Within HSE, O vacancy with added N near the amorphous SiO2/amorphous InGaZnO4 interface (at a depth of 3.3 Å in amorphous InGaZnO4 from interface 1) (remark: one site in one model; the glass itself may hold the carrier; the passivant doesn't stay bonded at the defect; includes a wider rearrangement of the stack; an unsure charge correction; this method missed its lab check) is found to have a transition level above valence band of amorphous InGaZnO4 (+5/-1) of 2.33 eV.